Simulation summary

detailed balance with unit sticking on optB88-vdW//rev-vdW-DF2 gives SiF2I2 adsorption on Si-terminated MnP-type RhSi(011), axes ordered b < a < c (remark: the same calculation in rev-vdW-DF2 missed its lab check on binding energies) a desorption rate constant at 200 °C, log10(k/s⁻¹) of 9.4, a desorption rate constant at 300 °C, log10(k/s⁻¹) of 10.6 and a desorption rate constant at 400 °C, log10(k/s⁻¹) of 11.4.
detailed balance with unit sticking on rev-vdW-DF2 predicts that CH3CH(CH3)CH2CH(CH3)CH3 on the (10-15) surface of ruthenium (remark: this method missed its lab check on binding energies) has a desorption rate constant at 200 °C, log10(k/s⁻¹) of 5.6, a desorption rate constant at 300 °C, log10(k/s⁻¹) of 7.6 and a desorption rate constant at 400 °C, log10(k/s⁻¹) of 9.0.
detailed balance with unit sticking on rev-vdW-DF2 gives CH3OH adsorbed on Al-terminated Al3Ti(110) (remark: this method missed its lab check on binding energies) a desorption rate constant at 200 °C, log10(k/s⁻¹) of 9.3, a desorption rate constant at 300 °C, log10(k/s⁻¹) of 10.4 and a desorption rate constant at 400 °C, log10(k/s⁻¹) of 11.1.
detailed balance with unit sticking on r2SCAN+rVV10//rev-vdW-DF2 predicts that HCHO adsorbed on Si-terminated NbSi2(10-12) (remark: the same calculation in rev-vdW-DF2 missed its lab check on binding energies; the surface itself rearranges) has a desorption rate constant at 200 °C, log10(k/s⁻¹) of -4.0, a desorption rate constant at 300 °C, log10(k/s⁻¹) of -0.2 and a desorption rate constant at 400 °C, log10(k/s⁻¹) of 2.3.
detailed balance with unit sticking on RPBE//rev-vdW-DF2 gives AlHF2 adsorbed on Mo(110) (remark: the same calculation in rev-vdW-DF2 missed its lab check on binding energies; a bond is so stretched that an adsorbate may be little more than its pieces) a desorption rate constant at 200 °C, log10(k/s⁻¹) of -3.0, a desorption rate constant at 300 °C, log10(k/s⁻¹) of 0.4 and a desorption rate constant at 400 °C, log10(k/s⁻¹) of 2.7.
detailed balance with unit sticking on rev-vdW-DF2 predicts that adsorbed SiBr2I2 on Si-terminated C54-TiSi2(111) (remark: this method missed its lab check on binding energies) has a desorption rate constant at 200 °C, log10(k/s⁻¹) of 10.9, a desorption rate constant at 300 °C, log10(k/s⁻¹) of 12.0 and a desorption rate constant at 400 °C, log10(k/s⁻¹) of 12.7.
detailed balance with unit sticking on rev-vdW-DF2 gives CH3CH2CH3 adsorbed on CoAl(110) exposing both Al and Co atoms (remark: this method missed its lab check on binding energies) a desorption rate constant at 200 °C, log10(k/s⁻¹) of 11.8, a desorption rate constant at 300 °C, log10(k/s⁻¹) of 12.3 and a desorption rate constant at 400 °C, log10(k/s⁻¹) of 12.7.
detailed balance with unit sticking on RPBE//rev-vdW-DF2 gives SiI4 adsorbed on Co/Si-terminated CoSi(100) (remark: the same calculation in rev-vdW-DF2 missed its lab check on binding energies; an adsorbate has partly split) a desorption rate constant at 200 °C, log10(k/s⁻¹) of 1.9, a desorption rate constant at 300 °C, log10(k/s⁻¹) of 4.4 and a desorption rate constant at 400 °C, log10(k/s⁻¹) of 6.2.